We ran HSE06 on CuInTeS [P1] and found that its volume per atom is 25.7 Å^3/atom.
We ran MS-B86bl on MoAl4 [Cm] and found that its average DOS within approximately ±0.4 eV of the Fermi level is 0.355 states/eV per atom.
We ran PET-OMAD-S (machine-learned potential) on YTi2Rh2 [I4/mmm] (remark: without LO-TO splitting) and found that its highest Γ-point phonon frequency is 290 1/cm.
When the (11-20) facet of CdZn3Se3Te [P3m1] (6.2-Å-thick slab) is calculated with PET-OMat-S (machine-learned potential), the surface energy per unit area is 0.17 J/m^2.